First-principles data

formula; case; method; shortest Mn-O distance (center to ligand) [Å]; longest Mn-O distance (center to ligand) [Å]; smallest O-Mn-O angle [degrees]; largest O-Mn-O angle [degrees]
gaseous Mn(OH)(hfac)⁺; quintet, cation of: (hexafluoroacetylacetonato)(hydroxo)manganese; ωB97X-D3(BJ); 1.711; 1.861; 93; 155